DFT results

IrAlZnO4 [Imma] by DD-r2SCANH with spin-orbit coupling -> excess of the least direct gap over the band gap by DD-r2SCANH 0.14 eV